1. amorphous SiO$_{2}$ with a methylated surface, used as a model of SiOCH, having 2.8 Si-CH$_{3}$ and 1.4 OH per square nanometer, tricarbonyl(2,3-dimethylbutadiene)ruthenium adsorbed on a full inhibitor layer of (dimethylamino)trimethylsilane (bound by SiMe3(NMe2) + H* → SiC3H9* + C2H7N; 0.7 per nm²), supercell area of 1.45 nm²: transition-state theory on HSE06-D3(BJ)//r²SCAN+rVV10 (remark: not checked against measurements; one patch of a glass that a learned potential made; the slab may have a lower form; with estimated vibrations) decadic logarithm of the molecular desorption rate constant in s⁻¹ at 150 °C 12.0
2. bare Ru(0001), tricarbonyl(trimethylenemethane)ruthenium adsorbed on a full inhibitor layer of pivalic acid (bound by tBuCOOH → C5H9O2* + ½ H2; 3.8 per nm²), less one molecule per cell,, 1.57 nm² cell: transition-state theory on optB88-vdW//r²SCAN+rVV10 (remark: not checked against measurements; it binds more strongly between the inhibitors; with estimated vibrations) decadic logarithm of the molecular desorption rate constant in s⁻¹ at 150 °C 10.6, decadic logarithm of the molecular desorption rate constant in s⁻¹ at 250 °C 11.9, decadic logarithm of the molecular desorption rate constant in s⁻¹ at 350 °C 12.8
3. bare copper(111), methoxytrimethylsilane adsorbed, supercell area of 0.88 nm²: transition-state theory on rev-vdW-DF2//r²SCAN+rVV10 (remark: this method missed its lab check on desorption) decadic logarithm of the molecular desorption rate constant in s⁻¹ at 150 °C 12.6
4. bare tungsten(110), Mo(CO)6 adsorbed on a full inhibitor layer of benzotriazole (bound by benzotriazole → C6H5N3*; 2.0 per nm²), supercell area of 1.48 nm²: transition-state theory on r²SCAN+rVV10 (remark: not checked against measurements; with estimated vibrations) decadic logarithm of the molecular desorption rate constant in s⁻¹ at 150 °C 11.9
5. bare Mo(110), tricarbonyl(trimethylenemethane)ruthenium adsorbed on a full inhibitor layer of bis(dimethylamino)dimethylsilane (bound by SiMe2(NMe2)2 → SiC6H17N2* + ½ H2; 2.0 per nm²), 1.54 nm² cell: transition-state theory on optB88-vdW//r²SCAN+rVV10 (remark: not checked against measurements; it binds more strongly between the inhibitors; with estimated vibrations) decadic logarithm of the molecular desorption rate constant in s⁻¹ at 150 °C 11.8, decadic logarithm of the molecular desorption rate constant in s⁻¹ at 250 °C 12.9
6. bare TiN(100) slab, TiCl4 adsorbed on a full inhibitor layer of butanethiol (bound by BuSH → C4H9S* + ½ H2; 5.6 per nm²), supercell area of 1.78 nm²: transition-state theory on r²SCAN+rVV10 (remark: not checked against measurements; the reference layer relaxed to a lower form; with estimated vibrations) decadic logarithm of the molecular desorption rate constant in s⁻¹ at 150 °C 12.9
7. amorphous Al2O3 with 7.2 OH per nm², full inhibitor layer of 1,3-dimethylimidazol-2-ylidene (bound by IMe → IMe*), 1.11 nm² cell, 0.9 molecules per nm²: transition-state theory on r²SCAN+rVV10 (remark: this method missed its lab check on layers' densities and losses; one more molecule would fit; one patch of a glass that a learned potential made; the slab has a lower form) decadic logarithm of the molecular desorption rate constant in s⁻¹ at 150 °C -2.8, decadic logarithm of the molecular desorption rate constant in s⁻¹ at 250 °C 1.2, decadic logarithm of the molecular desorption rate constant in s⁻¹ at 350 °C 3.9, decadic logarithm of the molecular desorption rate constant in s⁻¹ at 450 °C 5.8
8. bare platinum(111), tricarbonyl(trimethylenemethane)ruthenium adsorbed on a full inhibitor layer of aniline (bound by aniline → aniline*; 1.8 per nm²), supercell area of 1.67 nm²: transition-state theory on rev-vdW-DF2//r²SCAN+rVV10 (remark: not checked against measurements; it binds more strongly between the inhibitors; rates may be too high at low temperature; with estimated vibrations) decadic logarithm of the molecular desorption rate constant in s⁻¹ at 150 °C 12.1
9. NH$_{2}$/NH-terminated amorphous Si$_{3}$N$_{4}$ (4.3 NH$_{2}$/nm², 4.3 NH/nm²), (1-ethyl-1,4-cyclohexadiene)(ethylbenzene)ruthenium adsorbed on a full inhibitor layer of acetylacetone (enol) (bound by Hacac + NH2* → C5H7O2* + NH3; 3.4 per nm²), less one molecule per cell,, supercell area of 1.16 nm²: transition-state theory on rev-vdW-DF2//r²SCAN+rVV10 (remark: not checked against measurements; one patch of a glass that a learned potential made; the slab has a lower form; with estimated vibrations) decadic logarithm of the molecular desorption rate constant in s⁻¹ at 150 °C 11.8
10. w-CoO(0001) with a bridging OH density of 5.7 × 10¹⁴ cm⁻² (Co native oxide model), tricarbonyl(trimethylenemethane)ruthenium adsorbed on a full inhibitor layer of acetic acid (bound by AcOH + OH* → C2H3O2* + H2O; 5.7 per nm²), less one molecule per cell,, supercell area of 1.40 nm²: transition-state theory on rev-vdW-DF2//r²SCAN+rVV10 (remark: not checked against measurements; this method nearly closes the oxide's gap; with estimated vibrations) decadic logarithm of the molecular desorption rate constant in s⁻¹ at 150 °C 12.1
11. bare cobalt(0001), tricarbonyl(trimethylenemethane)ruthenium adsorbed on a full inhibitor layer of acetic acid (bound by AcOH → C2H3O2* + ½ H2; 6.8 per nm²), less one molecule per cell,, supercell area of 1.47 nm²: transition-state theory on optB88-vdW//r²SCAN+rVV10 (remark: not checked against measurements; with estimated vibrations) decadic logarithm of the molecular desorption rate constant in s⁻¹ at 150 °C 8.6, decadic logarithm of the molecular desorption rate constant in s⁻¹ at 250 °C 10.4, decadic logarithm of the molecular desorption rate constant in s⁻¹ at 350 °C 11.5
12. amorphous HfO2 with 6.7 OH per nm², tetrakis(dimethylamido)hafnium adsorbed on a full inhibitor layer of acetylacetone (enol) (bound by Hacac + OH* → C5H7O2* + H2O; 3.3 per nm²), 1.19 nm² cell: transition-state theory on r²SCAN+rVV10 (remark: not checked against measurements; one patch of a glass that a learned potential made; with estimated vibrations) decadic logarithm of the molecular desorption rate constant in s⁻¹ at 150 °C 11.6